DFT results

Q: What does r2SCAN meta-GGA give for rhombohedral SrCaF4 in #166?
A: The magnetic moment is 0.00 μ_B/atom.

Task: estimate the HSE06 hybrid DFT result for cubic Rb2LiScF6 in #225.
Answer: magnetic moment 0.00 μ_B/atom

Task: estimate the r2SCAN+U result for trigonal rubidium iron molybdate (RbFeMo2O8) in #147.
Answer: calculated band gap 2.96 eV

Task: estimate the r2SCAN+rVV10 result for trigonal K2Na4O3 in #164.
Answer: atomic volume 16.6 A^3/atom